First-principles data

We ran HSEsol on a sheet of ScSbSe₂Te and found that its computed band gap is 1.0 eV.
When SnSiO4 (space group Cmmm) (+0.75% biaxial strain in the (010) plane) is calculated with rigid-ion Morse (force field), the energy relative to the unstrained cell is 2.393 meV/atom and the mean in-plane stress, positive in tension is 4.989 GPa.
When hexagonal ScIn₂GaO₆ (space group P6̄m2) is calculated with MACE-MPA-0 (machine-learned potential) (remark: without LO-TO splitting), the highest zone-center phonon frequency is 603 cm-1.
When a sheet of Sb₂SeTe₂ (isotropic in-plane strain of +3%) is calculated with HSE06 hybrid DFT (remark: doubtful), the electron affinity is 4.5 eV.
When tetragonal RuCo₂Si₆ (space group I4/mmm) is calculated with RPBE, the density of states within about 0.2 eV of the Fermi level is 0.425 states/eV per atom.
We ran GGA-PBEsol on hexagonal GaTaC₂ (space group P6₃mc) and found that its computed smallest direct gap is 1.070 eV.
We ran GGA-PBE on B2 ZrRh (under 4 GPa pressure) and found that its density of states within about 0.2 eV of the Fermi level is 0.945 states/eV per atom and its mean Fermi velocity is 5.523 10⁵ m/s.
We ran r2SCAN meta-GGA on cubic CaSO₄ (space group F4̄3m) (+1% [111] uniaxial strain) and found that its computed smallest direct gap is 5.710 eV.